Calculated properties

Task: estimate the ωB97M-V/SMD//B3LYP-D4 with no outer waters and a literature proton hydration energy result for the acid dissociation [VOF3(H2O)2] ⇌ [VOF3(OH)(H2O)]⁻ + H⁺ in water (remark: this method missed its lab check; the method's mean absolute error on like measurements is 4.1 log units).
Answer: pKa at 25 °C -1.0 and standard Gibbs energy of reaction at 25 °C -5.6 kJ/mol

Q: What does ωB97M-V/SMD//B3LYP-D4 with no outer waters and a literature proton hydration energy give for [RuF(OH)(H2O)4]²⁺(aq) ⇌ [RuF(OH)2(H2O)3]⁺(aq) + H⁺(aq) (remark: this method missed its lab check; the method's mean absolute error on like measurements is 4.1 log units)?
A: The pKa at 25 °C is -9.4 and the standard Gibbs energy of reaction at 25 °C is -53.7 kJ/mol.

Q: What does r2SCAN-D4/SMD//B3LYP-D4 with no outer waters and a literature proton hydration energy give for the loss of H⁺ and H2O from the neutral complex [Zr(C2O4)(OH)2(H2O)3] to form [Zr(C2O4)(OH)3(H2O)]⁻ in water (ligand, in any protonation state: oxalate) (remark: the same calculation in ωB97M-V/SMD missed its lab check; the method's mean absolute error on like measurements is 4.0 log units)?
A: The pKa at 25 °C is 2.8.

Q: What does r2SCAN-D4/SMD//B3LYP-D4 with 12 explicit outer waters give for [Ru(C6H5N3)(H2O)5]²⁺(aq) ⇌ [Ru(C6H4N3)(H2O)5]⁺(aq) + H⁺(aq) (ligand, in any protonation state: benzotriazole) (remark: the same calculation in ωB97M-V/SMD missed its lab check; the method's mean absolute error on like measurements is 2.6 log units)?
A: The pKa at 25 °C is 1.6.

Task: estimate the ωB97M-V/SMD//B3LYP-D4 with 12 explicit outer waters result for the equilibrium [Ge(C2H4NO2)(OH)4]⁻(aq) + H2O ⇌ [Ge(C2H4NO2)(OH)5]²⁻(aq) + H⁺(aq) (ligand, in any protonation state: glycinate) (remark: this method missed its lab check; the method's mean absolute error on like measurements is 1.6 log units).
Answer: pKa at 25 °C 14.8 and standard Gibbs energy of reaction at 25 °C 84.2 kJ/mol

Task: estimate the r2SCAN-D4/SMD//B3LYP-D4 with no outer waters and a literature proton hydration energy result for the aqueous protolysis reaction [Cr(NH3)(H2O)5]³⁺ ⇄ [Cr(NH3)(OH)(H2O)4]²⁺ + H⁺ (remark: the same calculation in ωB97M-V/SMD missed its lab check; the method's mean absolute error on like measurements is 4.0 log units).
Answer: pKa at 25 °C -3.6

Q: What does PBE0-D3(BJ)/SMD//B3LYP-D4 with no outer waters and a literature proton hydration energy give for the aqueous equilibrium [Ni(NH3)2(H2O)4]²⁺ ⇌ [Ni(NH3)2(OH)(H2O)3]⁺ + H⁺ (remark: the same calculation in ωB97M-V/SMD missed its lab check; the method's mean absolute error on like measurements is 4.1 log units)?
A: The pKa at 25 °C is 14.1.

Task: estimate the ωB97M-V/SMD//B3LYP-D4 with 12 explicit outer waters result for the aqueous protolysis reaction [Co(NH3)(H2O)5]³⁺ ⇄ [Co(NH3)(OH)(H2O)4]²⁺ + H⁺ (remark: this method missed its lab check; the method's mean absolute error on like measurements is 1.6 log units).
Answer: pKa at 25 °C 3.0 and standard Gibbs energy of reaction at 25 °C 17.3 kJ/mol

Q: What does r2SCAN-D4/SMD//B3LYP-D4 with no outer waters and a literature proton hydration energy give for the equilibrium [Ge(HPO4)(OH)3]⁻(aq) + H2O ⇌ [Ge(HPO4)(OH)4]²⁻(aq) + H⁺(aq) (ligand, in any protonation state: phosphate) (remark: the same calculation in ωB97M-V/SMD missed its lab check; the method's mean absolute error on like measurements is 4.0 log units)?
A: The pKa at 25 °C is 7.3.

Task: estimate the DLPNO-CCSD(T)/CBS//B3LYP-D4 plus ωB97M-V/SMD solvation with no outer waters and a literature proton hydration energy result for the equilibrium [Ge(HO2)(OH)4]⁻(aq) + H2O ⇌ [Ge(HO2)(OH)5]²⁻(aq) + H⁺(aq) (ligand, in any protonation state: peroxide) (remark: the same calculation in ωB97M-V/SMD missed its lab check; the method's mean absolute error on like measurements is 4.4 log units).
Answer: pKa at 25 °C 22.0